DFT results

Compound & Space group & Case & Theory & Remark & Dissociative chemisorption energy of H$_{2}$O with fragments on neighbouring sites at the r²SCAN level [eV] \\
\hline
Fe$_{3}$Ni$_{6}$Ga & No. 11 & (113)-oriented surface & r2SCAN meta-GGA & on (113), next to Fe and Ni & -1.63 \\
Ta$_{4}$W$_{2}$Mo$_{3}$ & No. 139 & (110)-oriented surface & r2SCAN meta-GGA & on (110), O next to Mo and Ta, H to Mo, Ta and W & -2.84 \\
Nb2Fe3Co & P63/mmc & (10-10) surface & r2SCAN meta-GGA & on (10−10), next to Fe and Nb & -2.63 \\
CeNiRu$_{2}$B$_{2}$ & No. 65 & (201)-oriented surface & r2SCAN meta-GGA & on (201), O next to Ce and Ru, H to B and Ru & -1.91 \\
HfNbNi$_{6}$ & No. 187 & (0001)-oriented surface & r2SCAN meta-GGA & on the HfNi3 side of (0001), O next to Hf, H to Ni & -2.08 \\
LiCu$_{2}$ & No. 227 & (111)-oriented surface & r2SCAN meta-GGA & on (111), O next to Cu and Li, H to Cu & -1.69 \\
BaGaGe & No. 194 & (10$\bar{1}$4)-oriented surface & r2SCAN meta-GGA & on (10−14), O next to Ba and Ga, H to Ge & -1.38 \\
Zr$_{4}$PtGa & No. 97 & (211)-oriented surface & r2SCAN meta-GGA & on the ZrPt side of (211), O next to Zr, H to Pt and Zr & -3.20 \\
Ni2ZnSi2 & P-3m1 & (0001) surface & r2SCAN meta-GGA & on (0001), O next to Si, H to Ni and Si & -1.25 \\
Hf$_{4}$NiSi & No. 124 & (211)-oriented surface & r2SCAN meta-GGA & on (211), O next to Hf, H to Hf and Ni & -3.39 \\
Ni$_{2}$N & No. 123 & (110)-oriented surface & r2SCAN meta-GGA & on (110), O next to Ni, H to N & -0.07 \\
Hf$_{2}$TiN & No. 71 & (103)-oriented surface & r2SCAN meta-GGA & on (103), O next to Hf, H to Hf and Ti & -3.28 \\
CuCr$_{2}$S$_{4}$ & No. 227 & (100)-oriented surface & r2SCAN meta-GGA & on the CrS2 side of (100), O next to Cr, H to S & 0.04 \\
LiNi6Si4 & P-6m2 & (20-21) surface & r2SCAN meta-GGA & on the NiSi side of (20−21), O next to Li and Si, H to Ni & -1.34 \\
L12 Cu$_{3}$Au & - & (111)-oriented surface & r2SCAN meta-GGA & on (111), next to Cu & -0.32 \\
TiGeSi & No. 63 & (131)-oriented surface & r2SCAN meta-GGA & on (131), O next to Ti, H to Si & -1.34 \\
Zr$_{3}$SnN & No. 221 & (100)-oriented surface & r2SCAN meta-GGA & on the Zr2N side of (100), O next to Zr, H to N & -1.11 \\
Cu$_{7}$Ag & No. 47 & (110)-oriented surface & r2SCAN meta-GGA & on (110), next to Ag and Cu & -0.39 \\
Mn$_{3}$Zn$_{11}$ & No. 71 & (010)-oriented surface & r2SCAN meta-GGA & on the first side of (010), next to Zn & -0.79 \\
Cu$_{7}$Si$_{2}$ & No. 164 & (10$\bar{1}$0)-oriented surface & r2SCAN meta-GGA & on the Cu2Si side of (10−10), next to Si & -1.16 \\
HfZrIr & No. 69 & (111)-oriented surface & r2SCAN meta-GGA & on (111), O next to Zr, H to Hf and Ir & -2.34 \\
TmCu4Ge2 & P42/mnm & (211) surface & r2SCAN meta-GGA & on (211), O next to Cu and Tm, H to Ge and Tm & -1.34 \\
HfCoSi & No. 62 & (101)-oriented surface & r2SCAN meta-GGA & on (101), O next to Hf, H to Co and Hf & -2.83 \\
Mn$_{5}$Ge & No. 65 & (010)-oriented surface & r2SCAN meta-GGA & on the Mn side of (010), next to Mn & -2.00 \\